transition-state theory on r2SCAN+rVV10 run on α-cristobalite SiO2(101) with 4.9 single silanols per nm², reaction O-Hf(OiPr)3* + H2O → O-Hf(OH)(OiPr)2* + iPrOH (co-reactant's ligand exchange; following O-H* + Hf(OiPr)4 → O-Hf(OiPr)3* + iPrOH; the grafted Hf is bonded to one O and one OH of the surface), 1.63 nm² cell (remark: this method missed its lab check on barriers; the products lie above the transition state; the reference surface relaxed to a lower form) finished: log10 of the rate constant of crossing the barrier in s⁻¹ (from the adsorbed state, 100 °C) = 8.0, log10 of the rate constant of crossing the barrier in s⁻¹ (from the adsorbed state, 200 °C) = 9.0, log10 of the rate constant of crossing the barrier in s⁻¹ (from the adsorbed state, 300 °C) = 9.6, log10 of the rate constant of crossing the barrier in s⁻¹ (from the adsorbed state, 400 °C) = 10.1
transition-state theory on HSE06-D3(BJ)//r2SCAN+rVV10 run on otherwise clean Si0.5Ge0.5(001)-(2×1) coherently strained to Si (−2.0% strain), reaction CH2* → CH* + H* (decomposition of an adsorbed fragment; the group's H moves to a surface Si atom that is two bonds from its site) bridging the two atoms of one dimer (Si and Si), 2.36 nm² cell (remark: r2SCAN+rVV10 missed its lab check on barriers; one random arrangement of the alloy) finished: log10 of the rate constant of crossing the barrier in s⁻¹ (400 °C) = -4.8, log10 of the rate constant of crossing the barrier in s⁻¹ (600 °C) = -0.7, log10 of the rate constant of crossing the barrier in s⁻¹ (800 °C) = 1.9, log10 of the rate constant of crossing the barrier in s⁻¹ (1000 °C) = 3.7
transition-state theory on ωB97M-V//r2SCAN+rVV10 run on β-Si3N4(0001) with 6.0 NH2 and 6.0 NH per nm², reaction N-H* + SiH2(NHtBu)2 → N-SiH2(NHtBu)* + tBuNH2 (first ligand exchange), 1.50 nm² cell (remark: r2SCAN+rVV10 missed its lab check on barriers) finished: log10 of the rate constant of crossing the barrier in s⁻¹ (from the adsorbed state, 100 °C) = -8.2, log10 of the rate constant of crossing the barrier in s⁻¹ (from the adsorbed state, 200 °C) = -3.9, log10 of the rate constant of crossing the barrier in s⁻¹ (from the adsorbed state, 300 °C) = -1.1, log10 of the rate constant of crossing the barrier in s⁻¹ (from the adsorbed state, 400 °C) = 0.9
transition-state theory on ωB97M-V//r2SCAN+rVV10 run on hydroxylated monoclinic HfO2(-111), with 2.3 terminal OH and 2.3 bridging OH per nm², reaction O-H* + O-Hf(NMe2)3* → (O)2Hf(NMe2)2* + HNMe2 (later ligand exchange; following O-H* + Hf(NMe2)4 → O-Hf(NMe2)3* + HNMe2; the grafted Hf is bonded to two O of the surface), 1.31 nm² cell (remark: r2SCAN+rVV10 missed its lab check on barriers; the products lie above the transition state) finished: log10 of the rate constant of crossing the barrier in s⁻¹ (100 °C) = -5.2, log10 of the rate constant of crossing the barrier in s⁻¹ (200 °C) = -1.3, log10 of the rate constant of crossing the barrier in s⁻¹ (300 °C) = 1.3, log10 of the rate constant of crossing the barrier in s⁻¹ (400 °C) = 3.1